{"compound": "surface-fluorinated monoclinic HfO₂(-111) (F areal density 18.3 nm⁻²)", "system": "one impact of a neutral 25 eV Ar atom, 30° off-normal incidence, trajectory 1.02 Å from F sitting 1.2 Å above the top and 1.97 Å from F sitting 1.0 Å above the top, 0 K substrate, depths referenced to the uppermost host atom, positive downward, negative above it", "method": "r²SCAN molecular dynamics", "remark": "the total energy wasn't well conserved; one trajectory, not a mean", "kinetic energy of the projectile at t = 1.2 fs [eV]": 25.01, "kinetic energy of the projectile at t = 7.1 fs [eV]": 25.00, "kinetic energy of the projectile at t = 13 fs [eV]": 24.85, "kinetic energy of the projectile at t = 18.9 fs [eV]": 23.73, "kinetic energy of the projectile at t = 25 fs [eV]": 18.54, "kinetic energy of the projectile at t = 27.5 fs [eV]": 15.48}
{"compound": "interfacial Se in the Cu(111)/N-TiN(111) coincidence interface (N-terminated TiN)", "system": "1 solute per 0.66 nm², 4:3 surface unit cell match, twist angle 30°, TiN strain -2.4% and -2.4%", "method": "DFT-PBEsol", "remark": "the same calculation in r2SCAN missed its lab check; an idealized interface, with no sites tried inside the TiN", "Rice-Wang change in cleavage work per impurity atom (negative when embrittling), impurity left on the TiN side of the cleaved interface [eV]": -0.90}